crystal	system	method	mean Bader charge of Zr [e]	mean Bader charge of O [e]
orthorhombic Pca2₁ ZrO2	polar-phase (101) in-plane lattice, ε∥ = +3%, this phase in its lowest-energy epitaxial orientation	r2SCAN+rVV10	2.69	-1.35